Simulation summary

At the HSE level, a sheet of Sc2Se3 shows an IP of 6.98 eV.
At the r2SCAN+D3(BJ) level, Hf3N4 (11-20) (R-3m, No. 166) (film 8.5 angstroms in thickness) shows an IP of 3.42 eV.
According to GGA-PBEsol, ScTlGeBr6 (11-20) (P312, No. 149) (film 14.0 angstroms in thickness) has an IP of 6.37 eV.
According to MS2, the (11-20) surface of GaAlPAs (P3m1) (5.9 Å film) has an IP of 5.71 eV.